According to a collision-limit estimate on PBE0-D3(BJ), the gas-phase reaction SnH3Me → SnH2Me + H (remark: not checked against measurements) has an upper-limit estimate of log10(k_∞ / s⁻¹) at T = 200 °C of -16.7, an upper-limit estimate of log10(k_∞ / s⁻¹) at T = 300 °C of -10.8 and an upper-limit estimate of log10(k_∞ / s⁻¹) at T = 400 °C of -6.6.
At the r²SCAN level, a Ga atom (bonded to 4 O; 2.83 Å from the defect) at an O vacancy (charge +2; the missing O was bonded to 3 Ga; nearest metals Ga at 2.3 Å, Ga at 2.6 Å, Ga at 2.8 Å, Ga at 2.8 Å and Zn at 2.9 Å) in amorphous phase of In-Ga-Zn-O with 1:3:2 cation stoichiometry (remark: not checked against measurements; a learned potential made the glass; without the cell's charged background, about 0.2 eV higher per unit of positive charge; with the core hole its sign may differ) shows a Ga 1s XPS binding energy shift (initial-state approximation) referenced to the mean of all Ga sites in the defect-free film of -0.07 eV and an initial-state Ga 1s core-level binding energy shift relative to the same atom in the defect-free structure of 0.31 eV.
At the binary-encounter-Bethe (BEB) theory on Hartree-Fock orbitals with an ωB97M-V threshold level, gaseous W(CO)4(NCMe) (name: (acetonitrile)tetracarbonyltungsten) (remark: not checked against measurements; its ionization threshold is unsure; Hartree-Fock's electronic state may differ from DFT's) shows a total EI cross section (50 eV) of 21.1 Å², a total EI cross section (70 eV) of 22.8 Å², a total EI cross section (100 eV) of 22.7 Å², a total EI cross section (200 eV) of 18.7 Å², a total EI cross section (500 eV) of 11.4 Å² and a total EI cross section (1000 eV) of 6.99 Å².
According to r²SCAN, the carbon interstitial (C_i) in monoclinic HfO2 (charge +4, C1 symmetry, local vibrational mode: the 4th highest of 4, mostly of atoms other than the defect's C) (remark: the structure may be metastable in r2SCAN) has a kinetic energy distribution (KED) fraction for the more strongly contributing of 2 O atoms located 1.39 Å from the defect C of 0.34, a fractional contribution to the mode's kinetic energy from the smaller contributor of 2 oxygen atoms 1.39 Å from the defect's carbon of 0.27, a fractional contribution to the kinetic energy of the mode from one oxygen atom located 1.40 Å from the defect carbon of 0.21, a fractional contribution to the kinetic energy of the mode from one oxygen atom located 1.43 Å from the defect carbon of 0.13 and a fraction of the mode's kinetic energy localized on the defect's C atom of 0.03.
According to HSE, a substitutional indium impurity (In_Si) in Si (charge 0, spin 1/2, about Cs symmetry, nucleus: Si with 4 Si at 2.35 to 2.36 Å, 6.14 Å from the atom with the most spin, mean of 2 alike) (remark: the cell is far too small for this state) has an atomic spin population (Voronoi partitioning) of 0.022 electrons, an atomic p spin population ρ_p (PAW sphere) of 0.010 electrons and a d-orbital spin population in the atom's PAW sphere of 0.001 electrons.
According to r²SCAN, an O atom (neighbours Zn at 1.97 Å (which has 4 O), Zn at 1.98 Å (4 O), In at 2.14 Å (5 O), In at 2.22 Å (5 O); 2.64 Å from the defect) at interstitial H (charge 0; as H on metal; nearest metals Zn at 1.7 Å, In at 2.4 Å, Zn at 3.0 Å, In at 3.2 Å and Zn at 3.2 Å) in amorphous phase of In-Ga-Zn-O with 4:2:3 cation stoichiometry (remark: a learned potential made the glass; the structure isn't a minimum in HSE06; this form is never the stable one in HSE06) has a s-projected atomic spin population (PAW sphere) of 0.003 electrons and a p-electron spin moment of the atom within its PAW sphere of 0.063 electrons.
At the RPBE on r²SCAN+rVV10 geometries level, Ag (single atom) / pristine free-standing graphene (remark: not checked against measurements) shows a barrier to cross the sheet from its landing position of 10.78 eV.
According to r²SCAN+rVV10, SiMe3(OMe) adsorbed on a free monolayer of MoS2 (molecular adsorption, coverage 0.72 nm⁻²) (remark: not checked against measurements) has an adsorption energy, defined as E(adsorbate/surface) − E(surface) − E(free adsorbate) of -0.43 eV.
According to B2GP-PLYP-D3(BJ)//ωB97X-D3(BJ), the dissociative attachment process e + GeOF2 → F + GeOF⁻ in the gas phase (remark: not checked against measurements) has a thermodynamic threshold energy at 0 K of 1.19 eV.
According to optB88-vdW//rev-vdW-DF2, Mo(NH2)(OH)* → Mo(NH)(OH)* + H* on the Mo/N-terminated β-Mo2N(001) surface (remark: this method puts whole depositions too far uphill; the program warned about an electronic state) has a ΔE_rxn (species adsorbed separately) of -0.08 eV.
At the r²SCAN level, N at the coincidence interface of Rh(111) with N-terminated wurtzite AlN(000-1) (areal solute density 1/0.75 nm⁻², commensurate 4:3 surface cells, θ = 30°, ε(AlN) = -0.1%, -0.1%) (remark: not checked against measurements; an idealized interface, with no sites tried inside the AlN; includes a transfer of charge that parted faces wouldn't have) shows an interstitial-solute segregation energy to the AlN fracture surface from bulk rhodium (negative for favorable segregation) of -1.62 eV.
According to RPBE + Boltzmann transport, HfCo2Si2 [#139] (remark: the same calculation in r2SCAN missed its lab check) has a phonon-limited electron mean free path at 295 K along the a axis, calculated as ρλ divided by the phonon-limited resistivity of 8.02 nm, a c-axis electron mean free path at 295 K, ρλ/ρ_ph of 9.92 nm, an a-axis electron mean free path at 295 K (current-weighted average) of 9.48 nm and a current-weighted electron mean free path along the c axis at 295 K of 10.4 nm.
At the ωB97M-V//ωB97X-D3(BJ) level, gaseous Ru(Me-amd)2 (name: bis(N,N'-dimethylacetamidinato)ruthenium) shows a lowest-energy spin multiplicity of 3.
At the optB88-vdW//rev-vdW-DF2 level, the reaction CCHC* → CHC* + C* on Ru(0001) precovered with 3.9 CO per nm² (lateral cell area: 1.02 nm²) (remark: not checked against measurements) shows a ΔE_rxn (species adsorbed separately) of -0.12 eV.
According to r²SCAN molecular dynamics, the recoil ejection of Cl from the surface of surface obtained by adding 1.0 Cl atoms per nm² to bare Cu(100) (outermost Cl atom with 4 Cl-Cu bonds to the surface, 3.771 eV recoil along the outward surface normal, 1.01 nm² cell, 0 K, single trajectory) (remark: the fragment may still share charge with the slab where its flight was stopped) has a rise in potential energy 13.21 fs into the simulation of 0.52 eV, a rise in potential energy 24.46 fs into the simulation of 1.20 eV, a rise in potential energy 40.16 fs into the simulation of 1.95 eV, a rise in potential energy 55.75 fs into the simulation of 2.41 eV and a rise in potential energy 77.96 fs into the simulation of 2.77 eV.
At the DLPNO-CCSD(T)/CBS//B3LYP-D4 plus ωB97M-V/SMD solvation with no outer waters level, the aqueous ligand substitution [Sb(HO2)2(OH)4]⁻ + H2O2 → [Sb(HO2)3(OH)3]⁻ + H2O (ligand, in any protonation state: peroxide) (remark: not checked against measurements, and ωB97M-V/SMD's mean absolute error on binding constants is 8.1 log units) shows a log10(K_eq) at T = 25 °C of -1.8.